monoclinic Fe1 P1 Se4 in C2/m by rev-vdW-DF2 → density of states within about 0.2 eV of the Fermi level 0.454 states/eV per atom, spin polarisation near the Fermi level -62.98 %, largest spin moment on one atom 0.946 μB
rhombohedral MnNi2Al4 intermetallic in R-3m by BEEF-vdW (remark: doubtful: it includes the strain energy of another functional's geometry) → formation energy -0.48 eV per atom
cubic calcium nitride fluoride (Ca2NF) in Fd-3m by HSE12s → calculated band gap 2.95 eV
rhombohedral In3Te4 (indium telluride) in R-3m, under uniaxial strain of +0.8% in the [1-100] direction by r2SCAN+D3(BJ) → volume 31.1 Å³ per atom
tetragonal ordered Mg0.5Cd0.5S in P-4m2, at the lattice parameters of MgCdSe2 by r2SCAN → bulk modulus 32 GPa
cubic IrSn intermetallic in Pm-3m by OFR2 → formation energy 0.11 eV per atom
tetragonal Sc2Rh4PbAl intermetallic in P4/mmm by MACE-MPA-0 (machine-learned potential) → shear modulus (Hill average) 59.67 GPa, Young's modulus (Hill average) 159.1 GPa, elastic constant C11 253.8 GPa, elastic constant C12 96.26 GPa, elastic constant C13 141.4 GPa, elastic constant C33 173.3 GPa
trigonal LaTiNi2Ge2 (lanthanum titanium nickel germanide) in P-3m1, +3% biaxial strain parallel to (0001) by PBEsol → volume 17.5 Å³ per atom